Y2SbTe (space group P4/mmm), As on the Sb site (AsSb), on 1 of 8 sublattice sites
functional: r2SCAN
remark: doubtful
DOS within ~0.4 eV of EF: 0.353 states/eV per atom

MnNiN2 (space group I-42d), Pt on the Ni site (PtNi), on 1 of 8 sublattice sites
functional: r2SCAN
DOS within ~0.4 eV of EF: 0.674 states/eV per atom

beta-Ti3Au, Zr on the Au site (ZrAu), on 1 of 8 sublattice sites
functional: N12
DOS within ~0.4 eV of EF: 1.277 states/eV per atom

Sr3Zn8Ga3 (space group P-1), neutral Zn self-interstitial (Zn_{i}), 28-atom supercell
functional: HSE06
DOS within ~0.4 eV of EF: 0.327 states/eV per atom

TiMo3N4 (space group P6_3/mmc), O on the N site (ON) (next to 6 Mo), on 1 of 16 sublattice sites
functional: MS-PBEl
DOS within ~0.4 eV of EF: 0.462 states/eV per atom

TaCo3 (space group I4/mmm), Ni on the Co site (NiCo) (site 3 of 3), on 1 of 24 sublattice sites
functional: r2SCAN+rVV10
DOS within ~0.4 eV of EF: 1.042 states/eV per atom

HfZrTi4N6 (space group P3m1), neutral Hf on the Ti site (HfTi) (site 1 of 4), 48-atom supercell
functional: LDA
DOS within ~0.4 eV of EF: 0.391 states/eV per atom

CaY2ZrP4 (space group P2/m)
functional: LDA
DOS within ~0.4 eV of EF: 0.178 states/eV per atom

Nb2MoNi (space group P4/mmm)
functional: PBEsol
DOS within ~0.4 eV of EF: 0.944 states/eV per atom

La2Co2PbGe3Si2 (space group C2)
functional: r2SCAN
DOS within ~0.4 eV of EF: 0.373 states/eV per atom
Hill-averaged shear modulus GH: 54.43 GPa
Hill-averaged Young's modulus: 137.5 GPa
LaCoGe2Si–LaCoPb2Si mixing energy (I4mm endmembers as reference): 31.66 meV atom⁻¹
Poisson's ratio from the Hill-averaged bulk and shear moduli: 0.263
isotropic aggregate VP: 4.728 km/s

La3Zn2Ga (space group Cmmm), neutral La on the Zn site (LaZn), 24-atom supercell
functional: r2SCAN
DOS within ~0.4 eV of EF: 0.877 states/eV per atom

Mg5Sc6Al (space group Cmmm)
functional: HSE12s
DOS within ~0.4 eV of EF: 0.726 states/eV per atom

Zr3GaN2 (space group P6_3/mmc), Al on the Ga site (AlGa), on 1 of 6 sublattice sites
functional: r2SCAN+SOC
DOS within ~0.4 eV of EF: 0.409 states/eV per atom

LuPd3Au (space group Cm)
functional: PBEsol
DOS within ~0.4 eV of EF: 0.533 states/eV per atom
maximum zone-centre phonon frequency ω_max of the modelled cell: 167.9 cm^-1
LuPd4–LuAu4 mixing energy (I4/m endmembers as reference): -9.080 meV atom⁻¹

Ca8Mg2In (space group Imm2)
functional: HSE03
DOS within ~0.4 eV of EF: 0.735 states/eV per atom

Ta7Nb9 (space group Pm-3m), neutral Nb vacancy (next to 1 Nb and 7 Ta), 32-atom cell
functional: PBEsol
DOS within ~0.4 eV of EF: 1.283 states/eV per atom